Computed values

formula; space group; case; functional; remark; result
reaction intermediate for the protolytic cleavage TaI5 + N2H4 → Ta(NH2NH)I4 + HI (gas phase); -; singlet, whose only reacting bonds are the old H-N and the new Ta-N; PBE0-D3(BJ)//ωB97X-D3(BJ); not checked against measurements; enthalpy minus the summed enthalpies of the isolated reactants, all at 298 K -76.3 kJ/mol
amorphous InGaO_x (In/Ga = 1/5); -; "O atom (bonded to 3 Ga; 2.69 Å from the defect) at an O vacancy (charge 0; the missing O was bonded to 3 Ga; nearest metals Ga at 1.5 Å, Ga at 1.8 Å, Ga at 2.1 Å, Ga at 3.2 Å and Ga at 3.5 Å)"; HSE06 on r2SCAN geometries; "such values missed their lab check; a learned potential made the glass"; NQCC C_Q for ¹⁷O 5.19 MHz
monoclinic ZrO2(-111), hydroxylated (4.5 bridging OH per nm²); -; reaction Hf(OtBu)4 → Hf(OtBu)3* + OtBu* (Hf(OtBu)4 = tetrakis(tert-butoxo)hafnium), 1.33 nm² cell; r2SCAN+rVV10; -; "length of the new Hf-O bond in the product 2.23 Å; length of the new O-Zr bond in the product 1.96 Å"
cubic carbon (C); Fd-3m, #227; in uniaxial strain normal to (110), lateral lattice held; r2SCAN meta-GGA; -; "spacing of the C-C neighbours stretched most by the load at 15% strain in tension 1.706 Å; spacing of the C-C neighbours stretched most by the load at 18% strain in tension 1.743 Å"